Simulation summary

According to DFT (PBEsol), SnPb3Se2Te2(100) (space group C2/m) (t_film = 14.4 Å) has a mean nearest-neighbour (NN) spacing of 2.966 Å, a slab thickness d between the centres of the outermost atoms of 13.38 Å and a minimum distance between any two atoms of 2.852 Å.

At the DFT (r2SCAN) level, Si2CGe (space group R3m) shows a density of states N(E) averaged over approximately E_F ± 0.4 eV of 0.195 states/eV per atom.